Computed values

Q: What does DFT (LDA) give for niobium(II) oxide in #221?
A: The density of states within about 0.2 eV of the Fermi level is 0.380 states/eV per atom.

Q: What does DFT-r2SCAN give for Fe3Co3Ni2 in Pmmm?
A: The density of states within about 0.2 eV of the Fermi level is 0.720 states/eV per atom, the spin polarisation near the Fermi level is -61.26 % and the largest spin moment on one atom is 2.854 μB.

Q: What does DFT-PBE give for In$_3$GaAlSb$_5$ in #8 (under biaxial strain of +3% in the (100) plane, other dimensions fixed)?
A: The energy relative to the unstrained cell is 16.54 meV/atom and the mean in-plane stress, positive in tension is 2.488 GPa.

Task: estimate the DFT-r2SCAN result for ZrTaC$_2$ in #123.
Answer: elastic Debye temperature 642.6 K